Computed values

We ran RPBE on r²SCAN geometries on Ag migration by the vacancy mechanism in NiSi2 [Fm-3m] (on Si's site, paired with a vacancy of Si) (remark: not checked against measurements) and found that its solute–vacancy binding energy (positive = attractive) is -0.25 eV.
When Hf(NEtMe)4 adsorbed on chlorinated monoclinic HfO2(-111), with 2.3 terminal Cl and 6.9 bridging Cl per nm² (coverage 0.76 per nm², intact) is calculated with r²SCAN+rVV10, the shortest nonbonded H···Cl distance between adsorbate H and surface Cl is 2.77 Å.
When the band of the antisymmetric C-H stretch of CH2 bonded to C and S (mixed with the antisymmetric C-H stretch of CH3 bonded to C; one mode per cell) at the reacting site after the step EtSH → SEt* + H* (EtSH dissociates at a bond to H) on pristine W(110) slab (A_cell = 1.1 nm²) is calculated with PBEsol (remark: not checked against measurements; the product may have lower forms), the surface-normal component of the infrared intensity per cell is 0.2 km/mol.
When F migration along the Σ9 (114)[1-10] symmetric tilt GB of bcc Mo is calculated with r2SCAN (remark: this method missed its lab check), the ΔE_seg (reference: most stable solute site in bulk Mo, negative = segregation favored) is -2.78 eV.